DFT results

intermetallic Li$_{4}$Au$_{2}$AgAl (R-3m, #166) was studied in PBE, where its density of states within about 0.2 eV of the Fermi level equals 0.316 states/eV per atom.

Within PBE, ordered In$_{0.5}$Al$_{0.5}$N (Pna2$_{1}$, #33) is found to have an electron effective mass of 0.18 electron masses.

PdSi (palladium silicide) (Pm-3m, #221) was studied in PW91, where its bulk modulus equals 136 GPa.

Within PBE, PdNiGeSi (Pmn2$_{1}$, #31) (remark: doubtful: it includes the strain energy of another functional's geometry) is found to have a formation energy of -0.39 eV per atom.

Ag$_{2}$GeWSe$_{6}$ (R3, #146) was studied in PET-OMat-S (machine-learned potential), where its formation energy equals -0.12 eV per atom.

Ag$_{6}$TeSe$_{5}$ (P3m1, #156) was studied in PBEsol, where its volume equals 24.9 Å³ per atom.

CoPd3Fe2 (Amm2) was studied in WC, where its density of states within about 0.2 eV of the Fermi level equals 0.985 states/eV per atom, its spin polarisation near the Fermi level equals -71.64 % and its largest spin moment on one atom equals 2.875 μB.

Within r2SCAN, SnSi$_{2}$Ge$_{3}$ (Cm, #8) (Cm configuration, 50% heteroatomic pairs) (remark: doubtful: it includes the strain energy of another functional's geometry) is found to have an energy relative to the Cm order with 44% unlike pairs of -13.65 meV/atom.

HgPb$_{2}$SeTe$_{2}$ (P-3m1, #164) was studied in PBEsol (remark: doubtful: it includes the strain energy of another functional's geometry), where its formation energy equals -0.27 eV per atom.

Within PBE, FeB-type ZrSi (remark: doubtful: it includes the strain energy of another functional's geometry) is found to have a formation energy of -0.95 eV per atom. As measured, it has a formation enthalpy of -35.3 kcal/mol (B27, 298 K).

Within GFN1-xTB (tight binding), Sn2Ge5Si5 (P3m1) is found to have a bulk modulus of 67 GPa.

ReV2NbS8 (No. 156) was studied in LDA (remark: doubtful), where its largest spin moment on one atom equals 0.014 μB.

Within PBE, Ta3TiVC5 (I4mm) (+0.75% uniaxial strain along [001]) is found to have a volume of 10.7 Å³ per atom.

Within LDA, MoTiNa2O6 (R3, #146) (biaxial ε∥ = +1.5%, (0001) plane) (remark: doubtful) is found to have a hole mass (harmonic mean over directions) of 2.407 m_e.

Within WC, CrB (chromium boride) (Cmcm, #63) is found to have a calculated band gap of 0.00 eV. Experiment gives CrB (Cmcm) a band gap of 0 eV (orthorhombic, Bf type, metallic, no gap).

RbInVO$_{4}$ (rubidium indium vanadium oxide) (Imm2, #44) was studied in PBE+U, where its formation energy equals -2.12 eV per atom.

Within PBEsol, YSc$_{2}$InN$_{4}$ (yttrium scandium indium nitride) (Cmme, #67) is found to have a calculated band gap of 0.68 eV.

Within revTPSS, ordered InP$_{0.5}$As$_{0.5}$ (P-4m2, #115) (remark: doubtful: the gap is so narrow that the bands may be inverted) is found to have a hole mass (harmonic mean over directions) of 0.058 m_e.

SiSSe (P3m1) (on the lattice of GeSSe) was studied in PBE+D3(BJ), where its bulk modulus equals 30 GPa.

Bi4CrMo (C2, no. 5) (+3% strain along the [001] axis, no transverse cell relaxation) was studied in PET-OMat-S (machine-learned potential), where its energy relative to the unstrained cell equals 7.338 meV/atom and its uniaxial stress, positive in tension equals 2.865 GPa.

Within PBEsol, K2LaNdO4 (I-4m2) is found to have a formation energy of -2.59 eV per atom.

Within MACE-MPA-0 (machine-learned potential), Zr4NbN5 (R-3m) is found to have a bulk modulus of 260 GPa.

ordered CdS$_{0.6}$Se$_{0.4}$ (R3m, #160) (biaxial ε$_{∥}$ = +2%, (0001) plane) was studied in PBEsol, where its volume equals 26.6 Å³ per atom.

anti-Ruddlesden–Popper Ba$_{4}$As$_{2}$O (+2.4% (100) biaxial strain, out-of-plane dimension fixed) was studied in PBEsol, where its mean distance to the nearest neighbour equals 2.941 Å, its shortest distance from O to its first shell of neighbours equals 2.576 Å and its longest distance from O to its first shell of neighbours equals 2.638 Å.

Mg$_{3}$FeF$_{8}$ (magnesium iron fluoride) (Cmmm, #65) (applied [010]–[100] shear of +5.4%) was studied in LDA, where its largest spin moment on one atom equals 3.508 μB.

Na$_{3}$FeO$_{4}$ (sodium iron oxide) (Pmn2$_{1}$, #31) was studied in PBE, where its magnetic moment equals 0.38 μB per atom.

Na$_{4}$AuCoO$_{5}$ (sodium gold cobalt oxide) (Cmcm, #63) was studied in PBE+U, where its lattice constant a equals 9.593 Å, its lattice constant b equals 5.853 Å and its lattice constant c equals 10.59 Å.

Within vdW-DF-C09, FeMoPBi (Pm, #6) (using the FeMoPSb cell parameters) is found to have a density of states within about 0.2 eV of the Fermi level of 0.712 states/eV per atom, a spin polarisation near the Fermi level of -17.60 % and a largest spin moment on one atom of 0.359 μB.

Within PBE, Sc$_{2}$GeSiO$_{7}$ (Cm, #8) is found to have a calculated band gap of 4.46 eV.

Within HSE06@PBE, Ba$_{4}$GaTaO$_{8}$ (barium gallium tantalum oxide) (C2/m, #12) ([100] axis strained by +3.6%, remaining dimensions unchanged) is found to have a calculated band gap of 4.86 eV.

Fe2RhCo (Cmcm) (+1.5% biaxial strain in the (001) plane) was studied in PET-OMat-S (machine-learned potential), where its energy relative to the unstrained cell equals 5.343 meV/atom and its mean in-plane stress, positive in tension equals 4.406 GPa.

GeS (R3m, #160) was studied in LAK (remark: doubtful: it includes the strain energy of another functional's geometry), where its formation energy equals -0.13 eV per atom. Measurements on GeS (Pnma) find a formation enthalpy of -69 kJ/mol (298 K).